Calculated properties

compound; case; method; remark; quadrupole coupling constant e²qQ/h for ⁵¹V [MHz]; quadrupolar asymmetry parameter ηQ
4H-SiC; vanadium substituting for silicon adjacent to chlorine substituting for carbon, 4H polytype, charge +2, spin 1, on the quasi-cubic site of C and the quasi-cubic site of Si, about C3v symmetry, nucleus: V with 4 C at 1.98 to 2.41 Å and 1 Cl at 2.35 Å, part of the defect and with the most spin; hybrid DFT (HSE06); not checked against measurements; -4.13; 0.00